DFT results

We ran HSE on In on Si's site with added H near the interface of pseudomorphic Si0.75Ge0.25 on Si(001) (distance from interface 1 into the Si₀.₇₅Ge₀.₂₅: 3.4 Å) (remark: one site in one model; shallow levels aren't counted) and found that its thermodynamically stable charge state for all Fermi levels in the Si₀.₇₅Ge₀.₂₅ gap is 0.00 e.
We ran r²SCAN on an O vacancy decorated with 2 H atoms in the interfacial region of HfO₂/SiO₂ on Si₀.₇₅Ge₀.₂₅(001) strained to Si (1.3 Å inside the amorphous SiO₂ layer, measured from interface 1 with the upper (001) face of Si₀.₇₅Ge₀.₂₅) (remark: one site in one model; shallow levels aren't counted) and found that its thermodynamically stable charge state for all Fermi levels in the Si₀.₇₅Ge₀.₂₅ gap is 0.00 e.
We ran HSE on a Si dangling bond (backed by two Si and one Ge) with added H near the interface of nitrided SiO2 on Si0.75Ge0.25(110) strained to Si (1.0 Å into the Si0.75Ge0.25 from interface 2) (remark: one site in one model; shallow levels aren't counted; a lower structure may be missing) and found that its thermodynamically stable charge state for all Fermi levels in the Si₀.₇₅Ge₀.₂₅ gap is 0.00 e.